First-principles data

Q: What does DFT (PBEsol) give for half-Heusler NiMnSb [F-43m]?
A: The E_f is -0.16 eV per atom.

Task: estimate the DFT (PBE) result for CuBiCl4 [Cmmm].
Answer: E_f -0.77 eV per atom

Q: What does DFT (PBE) give for AgGaSeTe [P4/mmm]?
A: The E_f is -0.17 eV per atom.

Task: estimate the PET-MAD-S 1.6 (machine-learned potential) result for BaLaCd10 [Pmmm].
Answer: E_f -0.24 eV per atom

Q: What does SevenNet-0 (machine-learned potential) give for Mo2Ag2Cu [I4mm]?
A: The E_f is 0.34 eV per atom.

Q: What does revPBE give for K2PbCuI6 [Fm-3m]?
A: The E_f is -0.91 eV per atom.

Task: estimate the PBE+U result for K3HoV2O8 [P-3m1].
Answer: E_f -2.74 eV per atom

Task: estimate the DFT (PBEsol) result for K2Na2OCl2 [I4/mmm].
Answer: E_f -1.51 eV per atom

Task: estimate the r2SCAN meta-GGA result for ZnSnO2 [P4/nmm] (remark: doubtful: it includes the strain energy of another functional's geometry).
Answer: E_f -1.29 eV per atom

Task: estimate the PET-OMat-S (machine-learned potential) result for IrCuAl2 [P4mm].
Answer: E_f -0.43 eV per atom

Task: estimate the DFT (PBEsol) result for Ga3Al3P2N4 [Cm].
Answer: E_f -0.75 eV per atom

Q: What does RPBE give for BiTaN2Cl2 [Cmmm]?
A: The E_f is -0.28 eV per atom.

Q: What does DFT (PBE) give for MnZnO2 [Cm] (remark: doubtful: it includes the strain energy of another functional's geometry)?
A: The E_f is -1.50 eV per atom.

Q: What does DFT (PBE) give for InGaN2 [P3m1]?
A: The E_f is -0.12 eV per atom.

Q: What does r2SCAN meta-GGA give for Ba2S3 [I41md]?
A: The E_f is -1.90 eV per atom.

Task: estimate the MACE-MPA-0 (machine-learned potential) result for RuCoNi2 [R3m].
Answer: E_f 0.22 eV per atom

Q: What does DFT (PBEsol) give for Sn2C3Si3 [P3m1]?
A: The E_f is 1.17 eV per atom.

Task: estimate the DFT-LDA result for Cu3AgBr4 [P-43m].
Answer: E_f -0.41 eV per atom

Task: estimate the DFT-LDA result for TaNbN2 [C2/m].
Answer: E_f -1.59 eV per atom

Task: estimate the DFT (PBE) result for CaLa2ZrO6 [P21/c] (remark: doubtful: it includes the strain energy of another functional's geometry).
Answer: E_f -3.35 eV per atom

Q: What does DFT (PBE) give for LaY5Al2O12 [Cm] (remark: doubtful: it includes the strain energy of another functional's geometry)?
A: The E_f is -3.40 eV per atom.

Task: estimate the PET-OMat-S (machine-learned potential) result for a 2D form of Cd2PI.
Answer: E_f -0.29 eV per atom

Task: estimate the rVV10 result for Ti3Cu [Pm-3n].
Answer: E_f -0.05 eV per atom

Q: What does DFT-LDA give for CdHg5S6 [C2] (remark: doubtful: it relaxed to a cell whose proportions differ from the given one's by over 8%)?
A: The E_f is -0.44 eV per atom.